Simulation summary

At the DFT-PBE level, ScAlP2 in P3m1, no. 156 shows a directionally averaged hole effective mass (harmonic mean) of 2.325 mₑ, a Voigt–Reuss–Hill shear modulus of 17.71 GPa, a polycrystalline Young's modulus (Hill) of 48.94 GPa, a C11 of 99.74 GPa and a C12 of 50.21 GPa.